First-principles data

Calculations on hexagonal Ti$_2$Fe$_3$Ga (space group #194) with DFT-LDA yield a density of states within about 0.4 eV of the Fermi level of 0.848 states/eV per atom, a spin polarisation near the Fermi level of 8.12 % and a largest spin moment on one atom of 1.430 μB.
With AM05, we obtain for hexagonal TaNbC$_2$ (space group #187) a density of states within about 0.4 eV of the Fermi level of 0.406 states/eV per atom.